Simulation summary

Within HSE06, Pt2GeSi (space group Cm) (on the lattice of Sn2GeSi) (remark: doubtful) is found to have a mean Fermi speed of 7.557 10⁵ m/s.

VAgAl2 (space group P4/mmm) was studied in r2SCAN (remark: doubtful), where its mean Fermi speed equals 4.092 10⁵ m/s.

Ca2AuSn (space group P4/mmm) was studied in r2SCAN (remark: doubtful), where its mean Fermi speed equals 7.372 10⁵ m/s.

Within r²SCAN+D3(BJ), lanthanum dibromide (space group No. 160) is found to have a mean Fermi speed of 1.064 10⁵ m/s.